{"compound": "clean β-Si3N4(10-10) slab", "system": "Si atom (in ClH2Si; bonded to 2 H and Cl, and to N of the surface) of reacted SiH2Cl2 (split into ClH2Si (on N) and Cl (on Si)), at a coverage of 0.76/nm²", "method": "r²SCAN ΔSCF on r²SCAN+rVV10 geometries", "remark": "its lab check passed, but had no case like this; other products may be lower", "core-level Si 2p3/2 binding energy (from the vacuum level of the adsorbate-free surface, calibrated to one measured line) [eV]": 107.21, "core-level Si 2p3/2 binding-energy shift (relative to the substrate's own line) [eV]": -0.18, "initial-state part of the Si 2p3/2 shift (relative to the substrate's own line) [eV]": -0.52, "final-state (screening) part of the Si 2p3/2 shift (relative to the substrate's own line) [eV]": 0.34}
{"compound": "bare Si(111), with adatoms and rest atoms (2×2)", "system": "surface Si atom (bonded to 4 Si, and to O of the adsorbate; level with the adsorbate-free surface's top heavy atom) beside intact adsorbed MeOH, at a coverage of 0.65/nm²", "method": "HSE06 ΔSCF on r²SCAN+rVV10 geometries", "remark": "the real surface's full reconstruction is left out", "core-level Si 2p3/2 binding energy (from the vacuum level of the adsorbate-free surface, calibrated to one measured line) [eV]": 105.33, "core-level Si 2p3/2 binding-energy shift (relative to the substrate's own line) [eV]": 1.22}